[PET-MAD-S 1.6+D3(BJ) (machine-learned potential)] ordered Ge1.5Si1.5N4 (#174): formation enthalpy = -0.80 eV atom⁻¹
[SCAN] GeCuPF (#123) (remark: doubtful: it includes the strain energy of another functional's geometry): formation enthalpy = -0.57 eV atom⁻¹
[PET-MAD-S 1.6 (machine-learned potential)] Ga3Cd3K2 (#160): formation enthalpy = 0.10 eV atom⁻¹
[optB86b-vdW] ZnSn2Se3 (#164) (remark: doubtful: it includes the strain energy of another functional's geometry): formation enthalpy = -0.43 eV atom⁻¹
[PBEsol] EuGeP2 (#156): formation enthalpy = -0.23 eV atom⁻¹
[LDA] Ni3PdGe4 (#6) (remark: doubtful: it includes the strain energy of another functional's geometry): formation enthalpy = -0.40 eV atom⁻¹
[PBEsol] PdNi4Si10 (Immm) (remark: doubtful: it includes the strain energy of another functional's geometry): formation enthalpy = -0.40 eV atom⁻¹
[r²SCAN] MoWSSe3 (#156) (remark: doubtful: it includes the strain energy of another functional's geometry): formation enthalpy = -0.72 eV atom⁻¹
[PBE] Sn2SiGe3 (#156): formation enthalpy = 0.12 eV atom⁻¹
[PBE] L10 PdMn (#123): formation enthalpy = -0.27 eV atom⁻¹
[WC] NbBSn2 (#160) (remark: doubtful: it includes the strain energy of another functional's geometry): formation enthalpy = 0.15 eV atom⁻¹
[PBE] Ru2Si (#194) (remark: doubtful: it includes the strain energy of another functional's geometry): formation enthalpy = -0.10 eV atom⁻¹
[PW91] CdHg6Se2Te5 (R3m) (remark: doubtful: it includes the strain energy of another functional's geometry): formation enthalpy = -0.19 eV atom⁻¹
[PBE] Nb2O5 (#10): formation enthalpy = -2.60 eV atom⁻¹; vs measured: formation enthalpy = -454 kcal/mol (high-temperature form, 298 K)
[PBEsol] Hg4Pb2S3Te3 (#156): formation enthalpy = -0.17 eV atom⁻¹
[PBEsol] Pt3Ag2Cu7 (P-4m2): formation enthalpy = -0.05 eV atom⁻¹